HSE06 with spin–orbit coupling run on InxGa1−xP (x = 0.5)/In0.0625Al0.3125Ga0.625As heterojunction on a (001) GaAs substrate finished: electron barrier from the first layer into the second = 0.0269 eV, hole barrier from the first layer into the second = -0.322 eV, theoretical first layer's gap = 1.94 eV, theoretical second layer's gap = 1.65 eV
a dielectric-dependent hybrid with spin–orbit coupling run on β-(AlxGa1−x)2O3 (x = 0.25)/β-AlGaO3 heterojunction on a (010) β-Ga2O3 substrate finished: electron barrier from the first layer into the second = 0.598 eV, theoretical first layer's gap = 5.44 eV, theoretical second layer's gap = 6.12 eV
HSE06 with spin–orbit coupling run on InAs1−xSbx (x = 0.0625)/In0.4375Al0.5625As0.9375Sb0.0625 heterojunction on a (001) InAs substrate finished: electron barrier from the first layer into the second = 0.656 eV, hole barrier from the first layer into the second = 0.124 eV, theoretical first layer's gap = 0.212 eV, theoretical second layer's gap = 0.992 eV
HSE06 with spin–orbit coupling run on In0.0625Al0.6875Ga0.25As0.1875Sb0.8125/GaSb heterojunction on a (001) InAs substrate finished: electron barrier from the first layer into the second = -0.405 eV, hole barrier from the first layer into the second = -0.420 eV, theoretical first layer's gap = 1.44 eV, theoretical second layer's gap = 0.610 eV
HSE06 with spin–orbit coupling run on AlAs/InxAl1−xAs (x = 0.5) heterojunction on a (001) AlAs substrate finished: electron barrier from the first layer into the second = -0.0336 eV, hole barrier from the first layer into the second = -0.437 eV, theoretical first layer's gap = 1.99 eV, theoretical second layer's gap = 1.52 eV
HSE06 with spin–orbit coupling run on MgS/In0.125Ga0.875As0.75P0.25 heterojunction on a (110) Ge substrate (remark: this method failed a lab check: barrier for electrons) finished: electron barrier from the first layer into the second = -0.551 eV
HSE06 with spin–orbit coupling run on Zn0.3125Cd0.6875Se/Hg0.4375Zn0.25Mg0.3125S0.5Se0.5 on InP(001) finished: electron barrier from the first layer into the second = -0.185 eV, hole barrier from the first layer into the second = 0.188 eV, theoretical first layer's gap = 1.56 eV, theoretical second layer's gap = 1.56 eV
HSE06 with spin–orbit coupling run on InAs/InxGa1−xAs (x = 0.1875) heterojunction on a (001) In0.625Al0.375As substrate finished: electron barrier from the first layer into the second = 0.226 eV, hole barrier from the first layer into the second = -0.0291 eV, theoretical first layer's gap = 0.319 eV, theoretical second layer's gap = 0.516 eV
HSE06 with spin–orbit coupling run on AlxGa1−xN (x = 0.9375)/GaN heterojunction on a (0001) AlN substrate finished: electron barrier from the first layer into the second = -1.29 eV, theoretical first layer's gap = 5.47 eV, theoretical second layer's gap = 3.32 eV
a dielectric-dependent hybrid with spin–orbit coupling run on β-(AlxGa1−x)2O3 (x = 0.125)/β-AlxIn1−xGaO3 (x = 0.75) heterojunction on a (−201) β-Al0.25Ga1.75O3 substrate finished: electron barrier from the first layer into the second = 0.337 eV, theoretical first layer's gap = 5.31 eV, theoretical second layer's gap = 5.57 eV
HSE06 with spin–orbit coupling run on Zn0.5Cd0.5Se0.8125Te0.1875/MgSe heterojunction on a (001) InP substrate finished: electron barrier from the first layer into the second = 0.834 eV, hole barrier from the first layer into the second = 1.15 eV, theoretical first layer's gap = 1.54 eV, theoretical second layer's gap = 3.52 eV
HSE06 with spin–orbit coupling run on In0.5Al0.5As/Al0.6875Ga0.3125As0.5625Sb0.4375 on InP(001) finished: electron barrier from the first layer into the second = 0.462 eV, hole barrier from the first layer into the second = -0.365 eV, theoretical first layer's gap = 1.43 eV, theoretical second layer's gap = 1.53 eV
HSE06 with spin–orbit coupling run on AlAs0.3125Sb0.6875/GaSb on InAs(110) finished: electron barrier from the first layer into the second = -0.271 eV, hole barrier from the first layer into the second = -0.592 eV, theoretical first layer's gap = 1.48 eV, theoretical second layer's gap = 0.619 eV
HSE06 with spin–orbit coupling run on InP/In0.3125Al0.5Ga0.1875As heterojunction on a (001) In0.5625Al0.4375As substrate finished: electron barrier from the first layer into the second = 0.260 eV, hole barrier from the first layer into the second = -0.254 eV, theoretical first layer's gap = 1.35 eV, theoretical second layer's gap = 1.36 eV
HSE06 with spin–orbit coupling run on InP/In0.625Al0.375P0.625Sb0.375 heterojunction on a (001) InP substrate finished: electron barrier from the first layer into the second = 0.469 eV, hole barrier from the first layer into the second = -0.524 eV, theoretical first layer's gap = 1.38 eV, theoretical second layer's gap = 1.33 eV
HSE06 with spin–orbit coupling run on InxGa1−xAs (x = 0.75)/In0.75Al0.0625Ga0.1875As heterojunction on a (001) In0.75Al0.25As substrate finished: electron barrier from the first layer into the second = 0.0838 eV, hole barrier from the first layer into the second = 0.0254 eV, theoretical first layer's gap = 0.415 eV, theoretical second layer's gap = 0.525 eV
HSE06 with spin–orbit coupling run on Ge/Si1−xGex (x = 0.4375) heterojunction on a (001) Ge substrate finished: electron barrier from the first layer into the second = -0.395 eV, hole barrier from the first layer into the second = 0.329 eV, theoretical first layer's gap = 0.716 eV, theoretical second layer's gap = 0.649 eV
HSE06 with spin–orbit coupling run on GaAs1−xSbx (x = 0.625)/Al0.5Ga0.5As0.875Sb0.125 heterojunction on a (001) InAs0.1875P0.8125 substrate finished: electron barrier from the first layer into the second = 0.157 eV, hole barrier from the first layer into the second = 0.445 eV, theoretical first layer's gap = 0.625 eV, theoretical second layer's gap = 1.23 eV
HSE06 with spin–orbit coupling run on InxGa1−xAs (x = 0.5625)/In0.9375Al0.0625As0.5P0.5 heterojunction on a (001) In0.625Al0.375As substrate finished: electron barrier from the first layer into the second = 0.192 eV, hole barrier from the first layer into the second = 0.230 eV, theoretical first layer's gap = 0.540 eV, theoretical second layer's gap = 0.961 eV
a dielectric-dependent hybrid with spin–orbit coupling run on KTaO3/LaScO3 heterojunction on a (001) PbSnO3 substrate (remark: this method failed a lab check: barrier for electrons) finished: electron barrier from the first layer into the second = 2.46 eV
HSE06 with spin–orbit coupling run on Al0.6875Ga0.3125As0.75P0.25/AlAs1−xPx (x = 0.375) heterojunction on a (110) GaAs substrate finished: electron barrier from the first layer into the second = -0.207 eV, hole barrier from the first layer into the second = 0.231 eV, theoretical first layer's gap = 1.96 eV, theoretical second layer's gap = 1.99 eV
HSE06 with spin–orbit coupling run on Si1−xGex (x = 0.34375)/Si1−xGex (x = 0.84375) heterojunction on a (001) Si0.28125Ge0.71875 substrate finished: electron barrier from the first layer into the second = 0.465 eV, hole barrier from the first layer into the second = -0.343 eV, theoretical first layer's gap = 0.776 eV, theoretical second layer's gap = 0.898 eV
HSE06 with spin–orbit coupling run on InxGa1−xAs (x = 0.625)/GaAs1−xSbx (x = 0.625) heterojunction on a (110) InP substrate finished: electron barrier from the first layer into the second = 0.568 eV, hole barrier from the first layer into the second = -0.476 eV, theoretical first layer's gap = 0.553 eV, theoretical second layer's gap = 0.645 eV
HSE06 with spin–orbit coupling run on ZnO/Mg0.125Zn0.875O on ZnO(10−10) finished: electron barrier from the first layer into the second = 0.159 eV, theoretical first layer's gap = 2.47 eV, theoretical second layer's gap = 2.73 eV